DFT (PBEsol) run on RbK2I3 (P-3m1) finished: heat of formation = -1.63 eV per atom
r2SCAN meta-GGA run on CoAs2 (P21/c), -0.5% uniaxial strain along [010] finished: energy relative to the unstrained structure = 0.402 meV/atom, σ_uniaxial (tensile > 0) = -1.680 GPa
PET-OMAD-S (machine-learned potential) run on ScGa4AlSb6 (P3m1) finished: heat of formation = -0.15 eV per atom
DFT (PBEsol) run on CdZn5Te6 (P3m1), in the unit cell of MgZn5Te6 (remark: doubtful) finished: mean electronic dielectric constant ε∞ = 8.999, static refractive index n(0) averaged over directions = 3.000
WC run on RbNaHgF6 (P312) finished: volume = 19.7 A^3/atom
DFT-LDA run on Zn2STe (R3m) finished: computed bandgap energy = 0.16 eV [experimental value: ZnS0.5Te0.5 (alloy): band gap 2.36 eV]
OFR2 run on ScTi3N4 (Pm-3m) finished: near-Fermi-level density of states (DOS, window half-width ≈ 0.2 eV) = 0.406 states/eV per atom
DFT-LDA run on Ge3Si7 (Imm2) finished: volume = 20.6 A^3/atom